Calculated properties

* PtFe (space group Pm-3m), on the lattice of CoFe: r²SCAN+rVV10 calculated band gap 0.00 eV [experiment: unstrained PtFe (P4/mmm): band gap 0 eV (metallic, no gap)]